Computed values

PBEsol gives monoclinic IrPt$_7$Ni$_2$ (Cm) a mean separation ⟨d⟩ between iridium and its 12 closest neighbors of 2.746 angstrom and a mean separation ⟨d⟩ between platinum and its 12 closest neighbors of 2.729 angstrom.